First-principles data

ordered Sc0.25Al0.75N [Amm2] / r²SCAN (remark: doubtful: the cell and its end members may not have kept one structure) / energy of mixing from AlN and ScN in the P42/mnm structure 74.03 meV/atom